Simulation summary

Compound & Space group & System & Theory & Remark & Result \\
\hline
VRuO$_4$ (vanadium ruthenium oxide) & Cmmm & [001] axis strained uniaxially by -2.4% & PBE & - & longest V bond length in the first coordination shell 1.911 Å; mean lateral strain ε$_{lat}$ 0.697 % \\
HfVSi4 & Amm2 & - & PBE & - & longest V bond length in the first coordination shell 2.728 Å \\
betaII-Li$_3$VO$_4$ & - & [010] axis strained uniaxially by +0.8% & PBE & - & longest V bond length in the first coordination shell 1.733 Å; mean lateral strain ε$_{lat}$ -0.232 % \\
VNb$_2$TaO$_8$ (vanadium niobium tantalum oxide) & Cmm2 & (001) plane strained biaxially by -1.5% & r²SCAN & doubtful: two programs disagree under PBEsol & longest V bond length in the first coordination shell 2.093 Å \\
TiV$_2$NbO$_8$ (titanium vanadium niobium oxide) & Pmmm & at 20 gigapascals & PBEsol & - & longest V bond length in the first coordination shell 1.925 Å; ΔV/V -6.967 % \\
Ti$_3$VO$_8$ (titanium vanadium oxide) & Cmmm & (001) plane strained biaxially by -1.2% & PBEsol & - & longest V bond length in the first coordination shell 1.914 Å; strain component in the direction normal to (001) 0.887 % \\
AgSeVO$_5$ & Pbcm & - & PBEsol & - & longest V bond length in the first coordination shell 1.994 Å \\
V12AlSn3 & Pmmm & - & r²SCAN & - & longest V bond length in the first coordination shell 3.069 Å \\
VPtSe4 & C2/m & -1.6% biaxial strain in the (100) plane & PBE+D3(BJ) & - & longest V bond length in the first coordination shell 2.500 Å; strain component in the direction normal to (100) 1.844 % \\
HfTi2VO8 & Cmmm & +0.8% biaxial strain in the (010) plane & LDA & - & longest V bond length in the first coordination shell 1.952 Å; strain component in the direction normal to (010) -0.272 % \\
VWN2 & Pmm2 & +1.6% biaxial strain in the (001) plane & PBEsol & - & longest V bond length in the first coordination shell 2.131 Å; strain component in the direction normal to (001) -0.840 % \\
Ba2FeVO6 & Pmm2 & -1.6% uniaxial strain along [100] & PBEsol & - & longest V bond length in the first coordination shell 1.921 Å; mean lateral strain ε$_{lat}$ 0.698 % \\
TaVO$_5$ (tantalum vanadium oxide) & P2$_1$/m & at 1.5 gigapascals & r²SCAN & - & longest V bond length in the first coordination shell 1.989 Å; ΔV/V -0.905 % \\
InVSe$_4$ (indium vanadium selenide) & Pmn2$_1$ & (001) plane strained biaxially by -0.8% & PBE+D3(BJ) & - & longest V bond length in the first coordination shell 2.553 Å; strain component in the direction normal to (001) 0.723 % \\
GaVTe$_4$ (gallium vanadium telluride) & P2/m & [001] axis strained uniaxially by -1% & PBE+D3(BJ) & - & longest V bond length in the first coordination shell 2.711 Å \\
LiNiVO4 & Cmcm & - & PBE & - & longest V bond length in the first coordination shell 1.777 Å \\
TaVSe$_5$ (tantalum vanadium selenide) & Pm & (001) plane strained biaxially by +1% & PBE+D3(BJ) & - & longest V bond length in the first coordination shell 2.347 Å; strain component in the direction normal to (001) -0.237 % \\
V2WMoS8 & Pmm2 & -0.8% biaxial strain in the (010) plane & PBE+D3(BJ) & - & longest V bond length in the first coordination shell 2.357 Å \\
Ti3VSi4 & Pmmm & +3% biaxial strain in the (010) plane & PBE & - & longest V bond length in the first coordination shell 2.794 Å; strain component in the direction normal to (010) -4.526 % \\
Nb2TiVSi4 & Pmm2 & +2.4% uniaxial strain along [100] & PBEsol & - & longest V bond length in the first coordination shell 2.850 Å; mean lateral strain ε$_{lat}$ -1.266 % \\
VPtTe4 & P2/m & +1.2% biaxial strain in the (001) plane & PBEsol & - & longest V bond length in the first coordination shell 2.715 Å; strain component in the direction normal to (001) -1.268 % \\
VTaSe$_4$ (vanadium tantalum selenide) & Cmmm & - & PBE & - & longest V bond length in the first coordination shell 2.604 Å \\
α-V$_2$O$_5$ & Pmmn & - & r²SCAN & - & longest V bond length in the first coordination shell 2.031 Å \\
VNbO4 & Cmmm & +2% biaxial strain in the (100) plane & PBE & - & longest V bond length in the first coordination shell 2.099 Å; strain component in the direction normal to (100) -0.732 % \\
NbV$_2$Si$_6$ (niobium vanadium silicide) & C222 & at 2 gigapascals & PBEsol & - & longest V bond length in the first coordination shell 2.711 Å; ΔV/V -1.061 % \\
MoVSn$_2$Se$_8$ (molybdenum vanadium tin selenide) & Pm & (001) plane strained biaxially by +1.6% & rev-vdW-DF2 & - & longest V bond length in the first coordination shell 2.611 Å; strain component in the direction normal to (001) -2.083 % \\
NbWV2O8 & P2/m & -1% uniaxial strain along [100] & PBE & - & longest V bond length in the first coordination shell 2.021 Å; mean lateral strain ε$_{lat}$ 0.379 % \\
VSe & Cmcm & - & PBEsol & - & longest V bond length in the first coordination shell 2.571 Å \\
Hf3VAlSi3 & Pm & +2.4% uniaxial strain along [010] & PBEsol & - & longest V bond length in the first coordination shell 2.768 Å; mean lateral strain ε$_{lat}$ -0.752 % \\
C1 N2 V2 W1 & Amm2 & (001) in-plane biaxial strain of +4.5% & PBEsol & - & longest V bond length in the first coordination shell 2.184 Å; strain component in the direction normal to (001) -2.066 % \\
Ta$_2$NbVO$_{10}$ (tantalum niobium vanadium oxide) & Pm & (100) plane strained biaxially by -1% & r²SCAN & - & longest V bond length in the first coordination shell 2.017 Å; strain component in the direction normal to (100) 0.722 % \\
HfVO4 & Cmmm & +1.5% uniaxial strain along [001] & PBEsol & - & longest V bond length in the first coordination shell 1.975 Å; mean lateral strain ε$_{lat}$ -0.556 % \\